polar orthorhombic (Pca21) ZrO2 with K on 6.25% of the cation sites and compensating vacancies on 4.69% of the O sites, stress-free, one quasi-random Zr30K2O61 cell by r2SCAN+rVV10 (remark: a more distorted form of the stress-free polar phase is lower) → mean net Bader charge of K 0.82 e, mean net Bader charge of Zr 2.67 e, mean net Bader charge of O -1.34 e